[r2SCAN+rVV10//rev-vdW-DF2] reaction AlH2(Cp)* → AlH(Cp)* + H* on Al-terminated D023-ZrAl3(110) (remark: this method puts whole depositions too far uphill): reaction energy (each species adsorbed separately) = 0.24 eV
[r2SCAN+rVV10//rev-vdW-DF2] the reaction Si3H8* → SiH3SiH2SiH2* + H* on Co/Si-terminated CoSi(100) precovered with 3.4 CO per nm², 1.17 nm² cell (remark: not checked against measurements; it may split as it lands; an adsorbate has partly split; the slab's lower magnetic state isn't used): reaction energy (each species adsorbed separately) = -0.81 eV
[RPBE//rev-vdW-DF2] the reaction Ir(cyclo[CCHCHCHCH])(C2H4)2* → Ir(C2H4)2* + cyclo[CCHCHCHCH]* on Ir(100) (remark: this method puts whole depositions too far uphill; an adsorbate's ring lies on the surface, and has nearly left its metal; a bond is so stretched that an adsorbate may be little more than its pieces): reaction energy (each species adsorbed separately) = -0.23 eV
[RPBE//rev-vdW-DF2] Si3H8* + F* → SiH3SiH2SiH2* + HF* step on Si-terminated WSi2(112) (tetragonal phase) at 14.5 nm⁻² F precoverage, surface cell area 1.24 nm² (remark: not checked against measurements; the surface itself rearranges; the layer rearranges into a lower form than its reference; the layer rearranges into a higher form than its reference, and a lower one may exist; the layer has a lower arrangement that the search missed; may include a further rebuilding of the surface): reaction energy (each species adsorbed separately) = 0.15 eV
[r2SCAN+rVV10//rev-vdW-DF2] TiSi2(111) surface reaction SiH4* → SiH3* + H* (C54 structure, Si-terminated slab, 6.6 at./nm² of preadsorbed I), surface cell area 1.36 nm² (remark: not checked against measurements; the surface itself rearranges; an adsorbed state may be short-lived): reaction energy (each species adsorbed separately) = 0.23 eV
[HSE06-D3(BJ)//r2SCAN+rVV10 with a ωB97M-V cluster correction] otherwise hydrogen-covered (110) surface of silicon, reaction Ga(CH3)2* + H* → GaCH3* + CH4(g) (elimination from an adsorbed fragment; the group's CH3 leaves with the other site's H) at two bonded surface atoms (Ge-Ga(CH3)2 and Ge-H), 1.25 nm² supercell (remark: not checked against measurements): reaction energy (to the separated products) = 0.86 eV, reaction energy (to the adsorbed products, before desorption) = 0.68 eV, desorption energy of the gaseous product = 0.18 eV
[r2SCAN+rVV10//rev-vdW-DF2] loss of one H atom from adsorbed CH3CH2CH2 to the surface, forming CH3CH2CH* and H*, on Al-terminated Ni2Al3(10-11) (remark: not checked against measurements): reaction energy (each species adsorbed separately) = 0.03 eV
[r2SCAN+rVV10//rev-vdW-DF2] the reaction SiH3CH3* → CH3* + SiH3* on Si-terminated IrSi(011) (axes b < a < c) precovered with 4.4 PF3 per nm², 1.57 nm² cell (remark: not checked against measurements; an adsorbed state may be short-lived): reaction energy (each species adsorbed separately) = -0.91 eV
[optB88-vdW//rev-vdW-DF2] CH3CCHC_ad → CH2CCHC_ad + H_ad on the (010) facet of ScSi terminated by both Sc and Si (axis lengths c < a < b) (remark: not checked against measurements): reaction energy (each species adsorbed separately) = 0.41 eV
[r2SCAN+rVV10//rev-vdW-DF2] decomposition of adsorbed CCHCHCCHC to adsorbed CCHCHC and adsorbed CHC on Al/Ru-terminated RuAl(110) (remark: not checked against measurements; the slab's lower magnetic state isn't used): reaction energy (each species adsorbed separately) = -0.10 eV
[RPBE//r2SCAN+rVV10] bare Ta(110), reaction B2H6 → H* + B2H5* (dissociative adsorption), 1.23 nm² cell (remark: not checked against measurements; other bonds change too): reaction energy (from the separated reactants to the product) = -3.59 eV
[optB88-vdW//rev-vdW-DF2] dissociation of adsorbed CH3OH into adsorbed CH3O and H on C2H5-precovered Ru(0001) (5.9 C2H5 per nm²), surface cell area 1.02 nm² (remark: not checked against measurements): reaction energy (each species adsorbed separately) = -0.32 eV
[r2SCAN+rVV10//rev-vdW-DF2] dissociation of adsorbed Al(N(CH3)2)2Cl into adsorbed Al(N(CH3)2)Cl and N(CH3)2 on Al-terminated NiAl(100) (remark: this method puts whole depositions too far uphill): reaction energy (each species adsorbed separately) = 0.07 eV
[ωB97M-V//r2SCAN+rVV10] m-HfO2(-111) carrying 2.3 terminal OH/nm², 2.3 bridging OH/nm² and 2.3 H2O/nm², reaction O-H* + MgCp2 → O-Mg(C5H5)* + CpH (first ligand exchange), 1.31 nm² surface cell (remark: not checked against measurements): reaction energy (from the separated reactants to the separated products) = -1.54 eV, reaction energy (from the separated reactants to the adsorbed products, before desorption) = -1.86 eV, desorption energy of the gaseous product = 0.32 eV
[rev-vdW-DF2] reaction MoO2(acac)2* → MoO2(acac)* + acac* on Mo(321), acac: acetylacetonate (remark: this method puts whole depositions too far uphill): reaction energy (each species adsorbed separately) = -1.91 eV
[r2SCAN+rVV10//rev-vdW-DF2] surface reaction CH2NH* → CH2* + NH* on η2 CuAl(001) (Al/Cu termination, b < c < a setting) (remark: not checked against measurements): reaction energy (each species adsorbed separately) = 0.23 eV
[RPBE//rev-vdW-DF2] splitting of Pt(C2H4)F5* into co-products PtF5* and C2H4* on the (111) face of platinum (remark: this method puts whole depositions too far uphill): reaction energy (each species adsorbed separately) = 0.05 eV
[r2SCAN on r2SCAN+rVV10 geometries] vitreous GeSe2, reaction Ge-Se + H2O → Ge-OH + H-Se of one molecule with one Ge-Se bond, scission of a representative 2.36 Å bond, with 4 Se around the attacked germanium and 2 Ge subtending 95° at the leaving selenium (remark: the same calculation in r2SCAN+rVV10 missed its lab check on reaction energies; a learned potential made the glass; other bonds change too): reaction energy (from the free gas and the empty glass, negative if favourable) = 0.52 eV
[rev-vdW-DF2//r2SCAN+rVV10] adsorbate-free ZrN(100), etch step *Zr + *NH2 + HCl(g) → *Zr-Cl + NH3(g) (HCl turning NH2 into NH3; once the site has reacted with 2 HCl), 1.36 nm² surface cell (remark: not checked against measurements; other bonds change too): reaction energy (from the separated reactants to the separated products, at the best site found) = -1.05 eV
[r2SCAN+rVV10] vitreous CaMgSi2O6, reaction Ca-O + H2 → Ca-H + H-O of one molecule with one Ca-O bond, mean of representative bonds, n = 3 (remark: this method missed its lab check on reaction energies; a learned potential made the glass; the search is unsure in glasses with a metal; many such bonds gave no path; at some sites the attacked bond doesn't fully break; at some sites it includes a lasting rearrangement of the glass): reaction energy (from the free gas and the empty glass, negative if favourable) = 2.17 eV
[r2SCAN+rVV10] hydroxylated α-Al2O3(0001), with 15.3 bridging OH per nm², reaction O-H* + TaF5 → O-TaF4* + HF (first ligand exchange), 1.37 nm² supercell (remark: not checked against measurements): reaction energy (from the separated reactants to the separated products) = -1.56 eV, reaction energy (from the separated reactants to the adsorbed products, before desorption) = -2.32 eV, desorption energy of the gaseous product = 0.76 eV
[r2SCAN+rVV10] hydroxylated α-cristobalite SiO2(101) (single silanols, 4.9 OH/nm²), reaction O-Al(iBu)2* + H2O → O-Al(iBu)(OH)* + isobutane (co-reactant's ligand exchange; following O-H* + Al(iBu)3 → O-Al(iBu)2* + isobutane; the grafted Al is bonded to one O and one OH of the surface), 1.63 nm² supercell (remark: not checked against measurements): reaction energy (from the separated reactants to the separated products) = -1.07 eV, reaction energy (from the separated reactants to the separated products, at the best site found) = -1.89 eV, reaction energy (from the separated reactants to the adsorbed products, before desorption) = -1.48 eV, desorption energy of the gaseous product = 0.41 eV
[r2SCAN+rVV10//rev-vdW-DF2] the reaction SiH2I2* → SiHI2* + H* on Si-terminated TaSi2(10-12) precovered with 7.9 Br per nm², 1.53 nm² cell (remark: not checked against measurements; the surface itself rearranges; an adsorbed state may be short-lived; it may split as it lands; the layer has a lower arrangement that the search missed; may include a further rebuilding of the surface): reaction energy (each species adsorbed separately) = 0.51 eV
[r2SCAN+rVV10//rev-vdW-DF2] HfCl4* + SiH3* → HfCl3* + SiH3Cl* over Si-terminated HfSi(210), with the axes ordered b < c < a (remark: this method puts whole depositions too far uphill): reaction energy (each species adsorbed separately) = 0.53 eV
[RPBE//r2SCAN+rVV10] bare ZnS(110) (zinc-blende phase), etch step *SH + *SH → *S + H2S(g) (H2S forming from SH and a neighbouring SH; once the site has reacted with 2 HCl), 1.22 nm² surface cell (remark: not checked against measurements; other bonds change too; the initial surface may have a lower form): reaction energy (to the adsorbed products, before desorption) = 0.64 eV
[r2SCAN+rVV10//rev-vdW-DF2] loss of one Br atom from adsorbed MoOBr to the surface, forming MoO* and Br*, on Si-terminated Mo5Si3(110) (remark: this method puts whole depositions too far uphill): reaction energy (each species adsorbed separately) = 0.28 eV
[r2SCAN+rVV10//rev-vdW-DF2] the reaction CHCHCCH(O)CH2CH2CCH* + O* → CHCHCCH(O)CH2CH2CC* + OH* on Rh(100) (remark: not checked against measurements): reaction energy (each species adsorbed separately) = -0.10 eV
[r2SCAN+rVV10] vitreous WO3, reaction W-O + HBr → W-Br + H-O of one molecule with one W-O bond, mean of representative bonds, n = 2 (remark: this method missed its lab check on reaction energies; a learned potential made the glass; its cells are open ones, with large voids; the search is unsure in glasses with a metal; many such bonds gave no path; at some sites the attacked bond doesn't fully break): reaction energy (from the free gas and the empty glass, negative if favourable) = -0.34 eV
[rev-vdW-DF2] elementary step *SiClF3 → *SiClF2 + *F on tetragonal-phase MoSi2(110) with mixed Mo/Si termination (remark: not checked against measurements): reaction energy (each species adsorbed separately) = -0.65 eV
[rev-vdW-DF2 on r2SCAN+rVV10 geometries] amorphous SiOCN with 11% H (modelled as Si40O40N18C10H14), reaction Si-N + H2S → Si-SH + H-N of one molecule with one Si-N bond, lowest found in a search over such bonds (remark: the same calculation in r2SCAN+rVV10 missed its lab check on reaction energies; the glass is a bond-switching model): reaction energy (from the free gas and the empty glass, negative if favourable) = -0.58 eV
[rev-vdW-DF2 on r2SCAN+rVV10 geometries] vitreous HfSiO4, reaction Si-O + HCl → Si-Cl + H-O of one molecule with one Si-O bond, at one 1.57 Å bond of the attacked SiO4 unit, selected for low transition-state energy, the leaving O bridging 1 Si and 1 Hf at an angle of 163° (remark: the same calculation in r2SCAN+rVV10 missed its lab check on reaction energies; a learned potential made the glass; other bonds change too; the search is unsure in glasses with a metal; the molecule splits at another bond first; the attacked bond doesn't fully break): reaction energy (from the free gas and the empty glass, negative if favourable) = 0.59 eV
[PBE0-D3(BJ) on r2SCAN+rVV10 geometries] BPSG (Si28B6P4O75 model, Si:B:P = 14:3:2), reaction Si-O + H2S → Si-SH + H-O of one molecule with one Si-O bond, scission of a representative 1.62 Å bond, with 4 O around the attacked silicon and 2 Si subtending 136° at the leaving oxygen (remark: the same calculation in r2SCAN+rVV10 missed its lab check on reaction energies; the glass is a bond-switching model): reaction energy (from the free gas and the empty glass, negative if favourable) = 1.16 eV